AgLuZn in No. 189 by HSE -> atomic volume 20.2 Å³ per atom